When KLa₂PaO₆ (P6₃/mmc) is calculated with r²SCAN, the D_calc is 6.60 g cm⁻³, the E_hull (compound itself excluded from the hull) is 23 meV/atom and the cohesive energy Ec is 6.73 eV per atom.

We ran r2SCAN+rVV10 on Rb₂CuRhBr₆ (I4) and found that its D_calc is 4.99 g cm⁻³, its E_hull (compound itself excluded from the hull) is 27 meV/atom and its cohesive energy Ec is 3.14 eV per atom.

When BaAg₂GeS₄ (I-42m) is calculated with r²SCAN, the D_calc is 4.85 g cm⁻³, the E_hull (compound itself excluded from the hull) is -33 meV/atom and the cohesive energy Ec is 3.87 eV per atom. In the lab, it shows a density of 4.898 g/cm³ (tetragonal, calculated from X-ray cell).

When Nb₁₂AlSiSb₂ (Fm-3) is calculated with r²SCAN, the D_calc is 8.26 g cm⁻³, the cohesive energy Ec is 5.98 eV per atom and the total density of states (TDOS) at EF is 1.201 per eV per atom.

We ran r²SCAN on Rb₂PdO₂ (Immm) and found that its D_calc is 5.42 g cm⁻³, its E_hull (compound itself excluded from the hull) is 31 meV/atom and its cohesive energy Ec is 3.34 eV per atom.

We ran PBEsol on YCoAlSi (Cmcm) and found that its D_calc is 5.04 g cm⁻³ and its total density of states (TDOS) at EF is 0.76 per eV per atom.

We ran r²SCAN on NbNiB (Cmcm) and found that its D_calc is 8.11 g cm⁻³, its cohesive energy Ec is 6.35 eV per atom and its total density of states (TDOS) at EF is 0.41 per eV per atom.

We ran r²SCAN on AcNiPb (P-6m2) and found that its D_calc is 10.00 g cm⁻³, its E_hull (compound itself excluded from the hull) is 105 meV/atom, its cohesive energy Ec is 4.07 eV per atom and its total density of states (TDOS) at EF is 1.02 per eV per atom.

When SrAu₂Al₂ (P4/nmm) is calculated with r2SCAN+rVV10, the D_calc is 8.48 g cm⁻³, the E_hull (compound itself excluded from the hull) is -19 meV/atom, the cohesive energy Ec is 4.08 eV per atom and the total density of states (TDOS) at EF is 0.44 per eV per atom.

When PbBr₂ (Pnnm) is calculated with r2SCAN+rVV10, the D_calc is 5.62 g cm⁻³, the E_hull (compound itself excluded from the hull) is 48 meV/atom and the cohesive energy Ec is 3.03 eV per atom. In the lab, PbBr2 (Pnma) shows a density of 6.66 g/cm³ (given as specific gravity) and a cohesive energy of 2.4 eV per atom.

When Lu₃CuSiS₇ (P6₃) is calculated with r²SCAN, the D_calc is 6.01 g cm⁻³, the E_hull (compound itself excluded from the hull) is 22 meV/atom and the cohesive energy Ec is 5.18 eV per atom.

We ran r²SCAN on Ca9P (P-3m1) and found that its D_calc is 1.58 g cm⁻³, its E_hull (compound itself excluded from the hull) is 40 meV/atom, its cohesive energy Ec is 2.51 eV per atom and its total density of states (TDOS) at EF is 0.49 per eV per atom.

We ran r²SCAN on Cs₂NbOF₅ (I4mm) and found that its D_calc is 4.01 g cm⁻³, its E_hull (compound itself excluded from the hull) is 7 meV/atom and its cohesive energy Ec is 4.93 eV per atom.

When (S₂Cl₂)(I₂) (C2/c) is calculated with rev-vdW-DF2, the D_calc is 3.14 g cm⁻³.

When TiRhSn (F-43m) is calculated with r2SCAN+rVV10, the D_calc is 7.79 g cm⁻³, the E_hull (compound itself excluded from the hull) is 70 meV/atom, the cohesive energy Ec is 5.37 eV per atom and the total density of states (TDOS) at EF is 0.89 per eV per atom.

We ran r²SCAN on TiNb₂Al (P4₂/mmc) and found that its D_calc is 6.31 g cm⁻³, its E_hull (compound itself excluded from the hull) is 52 meV/atom, its cohesive energy Ec is 5.52 eV per atom and its total density of states (TDOS) at EF is 1.17 per eV per atom.